DFT results

According to r²SCAN, monoclinic Bi₂ScRhO₆ in P2₁/c has a valence-band separation E_v1 − E_v2 of 0.00 eV. At the HSE06 level, rhombohedral Zn₂(BO₃)Br in R3̄c shows a calculated direct band gap of 4.77 eV, a calculated E_g^SOC of 4.61 eV and a calculated smallest direct gap including spin–orbit coupling (SOC) of 4.61 eV. According to r²SCAN, trigonal Ti₃SnCN in P3̄m1 has a reflectance (λ = 450 nm) of 47 %, a reflectance (λ = 550 nm) of 49 %, a reflectance (λ = 633 nm) of 55 % and a reflectance (λ = 650 nm) of 55 %. According to HSE06, KDy(C2O4)(SO4)·H2O in P21/c (remark: 4f levels left out) has a calculated direct band gap of 5.06 eV.